r2SCAN predicts that Cu at the Σ3 (112)[1-10] symmetric tilt grain boundary in fcc Al (substituting for Al 0.5 Å from the boundary plane, one solute atom per 0.78 nm²) (remark: this method missed its lab check) has a segregation energy from a substitutional site in bulk Al (negative if bound) of -0.06 eV.